In$_{2}$Ga$_{3}$O$_{6}$N (P3m1, no. 156) was studied in r²SCAN, where its density equals 6.60 g/cm³, its E$_{compound}$ − E$_{competing}$ phases equals 14 meV/atom and its cohesive energy equals 4.67 eV/atom. the ordered LiZnIn$_{0.5}$Ga$_{2.5}$As$_{4}$(1 1 8) surface (Pmm2, no. 25) was studied in r2SCAN+rVV10, where its E$_{surf}$ equals 0.8 J m-2. Within r2SCAN+rVV10, the TlSmW$_{2}$O$_{8}$(1 1 0) surface (C2/c, no. 15) (remark: 4f levels left out) is found to have an IP of 7.0 eV. Within r2SCAN+rVV10, the (321) surface of Bi2Ta3Te5 (I-43m) (remark: may be polar) is found to have an E$_{surf}$ of 1.1 J m-2. NaLiBaGaAlO2N2 (P2/m) (temperature: 300) was studied in HSE, where its lattice part of the thermal conductivity parallel to c at room temperature (Boltzmann transport theory, HSE06 hybrid DFT) equals 3.89 W/mK. Within r²SCAN, Zn$_{3}$GaAl$_{3}$ (R$\bar{3}$, no. 148) is found to have a V/N of 15 Å³/atom. The (100) surface of CaGaTiN3 (Cc) was studied in r²SCAN (remark: may be polar), where its E$_{surf}$ equals 1.5 J m-2. the Li$_{3}$SrN$_{3}$(1 0 $\bar{1}$) surface (P1, no. 1) was studied in r²SCAN (remark: may be polar), where its E$_{surf}$ equals 0.7 J m-2. CsLaS2 (R-3m) was studied in an optimally tuned hybrid (PBE-based, with a spin-orbit correction), where its calculated lowest direct band gap minus fundamental band gap from the optimally tuned hybrid equals 0.20 eV. Ba$_{3}$Pd$_{2}$S (Cmmm, no. 65) was studied in r²SCAN, where its calculated electronic band gap equals 0.0 eV. Within HSE, Ag2NOF7 (P1) is found to have a calculated smallest direct band-gap energy E$_{g}$,dir of 2.99 eV. the ordered Ga$_{0.5}$Al$_{0.5}$Sb$_{0.8}$As$_{0.2}$(1 2 $\bar{3}$) surface (P2, no. 3) was studied in r²SCAN, where its E$_{surf}$ equals 0.6 J m-2.